Task: estimate the GGA-PBEsol result for BaCuSn [P-6m2].
Answer: lowest zone-centre optic mode frequency (negative when imaginary) 76.30 cm-1

Q: What does HSE06 give for monoclinic AlGaB2P4 [Pm] ((100) biaxial strain, ε = -0.8%)?
A: The lowest zone-centre optic mode frequency (negative when imaginary) is 90.82 cm-1.

Q: What does GGA-PBEsol give for Co4P4SeS3 [R3] (-1.2% biaxial strain in the (10-10) plane)?
A: The lowest zone-centre optic mode frequency (negative when imaginary) is 179.5 cm-1, the direction-averaged optical dielectric constant is 20.88 and the zero-frequency electronic refractive index (directional average) is 4.570.

Task: estimate the vdW-DF2 result for Au2HgSiS2Se2 [C2].
Answer: lowest zone-centre optic mode frequency (negative when imaginary) 38.13 cm-1

Q: What does r²SCAN give for orthorhombic B3N2P [C222] (under 3 GPa pressure)?
A: The lowest zone-centre optic mode frequency (negative when imaginary) is 373.4 cm-1, the isotropic average of the lattice thermal conductivity tensor at 300 K is 95.33 W/m-K and the average lattice thermal conductivity of the isotopically pure crystal at 300 K is 101.5 W/m-K.

Q: What does PET-MAD-S 1.6 (machine-learned potential) give for hexagonal Ga4Sc3Si2 [P-62m]?
A: The lowest zone-centre optic mode frequency (negative when imaginary) is 84.26 cm-1.

Q: What does r²SCAN give for rhombohedral In2Zn3O6 [R3m] (+3% equibiaxial strain in (0001), other strain components zero)?
A: The lowest zone-centre optic mode frequency (negative when imaginary) is 56.97 cm-1.

Task: estimate the MACE-MPA-0+D3(BJ) (machine-learned potential) result for monoclinic Al2S3 [C2/m] ((001) biaxial strain, ε = -1%).
Answer: lowest zone-centre optic mode frequency (negative when imaginary) 64.69 cm-1

Task: estimate the GGA-PBEsol result for rhombohedral Cd3Mg2S3Te2 [R3m] (+0.8% axial strain in the [11-20] direction).
Answer: lowest zone-centre optic mode frequency (negative when imaginary) 23.39 cm-1

Q: What does SevenNet-0 (machine-learned potential) give for cubic BiRu2Mn [Fm-3m] (cell parameters taken from MnRu2Sb)?
A: The lowest zone-centre optic mode frequency (negative when imaginary) is 122.0 cm-1.

Task: estimate the r²SCAN result for Al2SSe2 [Cc] (+2% biaxial strain in the (010) plane).
Answer: lowest zone-centre optic mode frequency (negative when imaginary) 72.40 cm-1, direction-averaged optical dielectric constant 4.902 and zero-frequency electronic refractive index (directional average) 2.214

Task: estimate the HSE06 result for tetragonal AlScN2 [P4/nmm] (under 4.5 GPa pressure).
Answer: lowest zone-centre optic mode frequency (negative when imaginary) 153.5 cm-1

Task: estimate the GGA-PBEsol result for cubic MoNb [Fd-3m].
Answer: lowest zone-centre optic mode frequency (negative when imaginary) 208.8 cm-1, e-ph coupling constant 0.311 and 300 K electron mean free path 13.64 nm

Q: What does GGA-PBEsol give for trigonal HfNaKF6 [P312]?
A: The lowest zone-centre optic mode frequency (negative when imaginary) is 70.78 cm-1, the direction-averaged optical dielectric constant is 1.917, the zero-frequency electronic refractive index (directional average) is 1.384 and the ne − no is -0.021.

Task: estimate the PET-OMAD-S (machine-learned potential) result for Ga5Al2P3Sb4 [R3m] (-1.5% biaxial strain in the (0001) plane).
Answer: lowest zone-centre optic mode frequency (negative when imaginary) 27.49 cm-1

Task: estimate the r²SCAN result for trigonal Zn2YCaGe2 [P-3m1].
Answer: lowest zone-centre optic mode frequency (negative when imaginary) 82.24 cm-1

Q: What does HSE06 give for rhombohedral Cu3NiMg2 [R-3m]?
A: The lowest zone-centre optic mode frequency (negative when imaginary) is 88.46 cm-1.

Q: What does r²SCAN give for TaW2CN2 [C2] (at 5 GPa)?
A: The lowest zone-centre optic mode frequency (negative when imaginary) is 186.8 cm-1.

Q: What does r²SCAN give for triclinic HfSrSe3 [P-1]?
A: The lowest zone-centre optic mode frequency (negative when imaginary) is 22.57 cm-1.

Task: estimate the GGA-PBEsol result for NaLiHfF6 [P312].
Answer: lowest zone-centre optic mode frequency (negative when imaginary) 106.0 cm-1, direction-averaged optical dielectric constant 2.195, zero-frequency electronic refractive index (directional average) 1.481 and ne − no 0.009

Task: estimate the WC result for tetragonal AlCa3N3 [P4/mmm] (+2% axial strain in the [001] direction).
Answer: lowest zone-centre optic mode frequency (negative when imaginary) 117.6 cm-1

Q: What does MACE-MPA-0 (machine-learned potential) give for cubic W [Pm-3n]?
A: The lowest zone-centre optic mode frequency (negative when imaginary) is 71.03 cm-1.

Q: What does r²SCAN give for MgY2F8 [C2/m] (-1.5% uniaxial strain along [010])?
A: The lowest zone-centre optic mode frequency (negative when imaginary) is 112.3 cm-1, the direction-averaged optical dielectric constant is 2.260 and the zero-frequency electronic refractive index (directional average) is 1.504.

Task: estimate the LDA result for IF3 [Cmc21] (at 4 GPa) (remark: doubtful: it relaxed to a cell whose proportions differ from the given one's by over 8%).
Answer: lowest zone-centre optic mode frequency (negative when imaginary) 104.0 cm-1

Q: What does HSE06 give for rhombohedral Al3InP2Sb2 [R3m]?
A: The lowest zone-centre optic mode frequency (negative when imaginary) is 45.70 cm-1.

Task: estimate the r²SCAN result for AsP3 [R3].
Answer: lowest zone-centre optic mode frequency (negative when imaginary) 190.7 cm-1, isotropic average of the lattice thermal conductivity tensor at 300 K 23.36 W/m-K, phonon thermal conductivity perpendicular to the c-axis at 300 K 23.80 W/m-K, κL,c(300 K) 22.48 W/m-K and average lattice thermal conductivity of the isotopically pure crystal at 300 K 23.36 W/m-K

Q: What does GGA-PBEsol give for tetragonal Sr2NaAsO [P4/mmm]?
A: The lowest zone-centre optic mode frequency (negative when imaginary) is 59.79 cm-1.

Q: What does GGA-PBEsol give for monoclinic PbSnSr3Li4N6 [Cm] (cell parameters taken from Li4Sr3SnGeN6)?
A: The lowest zone-centre optic mode frequency (negative when imaginary) is -27.13 cm-1.

Task: estimate the LDA result for Te2P2S [R-3m].
Answer: lowest zone-centre optic mode frequency (negative when imaginary) 62.80 cm-1

Task: estimate the HISS+SOC result for monoclinic BaHBrCl [Pm] (under 4 GPa pressure).
Answer: lowest zone-centre optic mode frequency (negative when imaginary) 53.16 cm-1

Q: What does PET-MAD-S 1.6 (machine-learned potential) give for SrAu2SiS3Se [P1]?
A: The lowest zone-centre optic mode frequency (negative when imaginary) is 30.59 cm-1.

Q: What does GGA-PBEsol give for orthorhombic Cu2Rb3CsO4 [Amm2]?
A: The lowest zone-centre optic mode frequency (negative when imaginary) is 44.76 cm-1.